InGaZnO4 in P2/m, vacancy of Zn next to interstitial H, Ga and Zn ordered in rows, charge 0, spin 1/2, about C1 symmetry, nucleus: Zn with 4 O at 1.97 to 2.00 Å, 2.0 Å from the atom with the most spin by HSE06 (remark: this charge is never the stable one; the isotropic part lacks core polarization) -> isotropic part of the zinc-67 hyperfine coupling -16.1 MHz, ⁶⁷Zn dipolar hyperfine coupling T (A∥ = a_iso + 2T) -0.93 MHz